DFT results

With transition-state theory on PBE0-D3(BJ), we obtain for the gas-phase reaction TiCl3(OMe) → TiHCl3 + HCHO (remark: not checked against measurements; the saddle lies below the separated products) a log10 of the high-pressure rate constant in s⁻¹ (200 °C) of -16.7, a log10 of the high-pressure rate constant in s⁻¹ (300 °C) of -11.3 and a log10 of the high-pressure rate constant in s⁻¹ (400 °C) of -7.6.
Calculations on an isolated pair of neutral B and Lu atoms (lowest electronic state found, classical scattering by the repulsive part of the potential, Lu striking B at rest, by laboratory energy) with scalar-relativistic r2SCAN (remark: not checked against measurements) yield a nuclear stopping cross section (at 1719 eV) of 463 eV Å², a nuclear stopping cross section (at 5156 eV) of 812 eV Å², a nuclear stopping cross section (at 17186 eV) of 1300 eV Å² and a nuclear stopping cross section (at 51557 eV) of 1780 eV Å².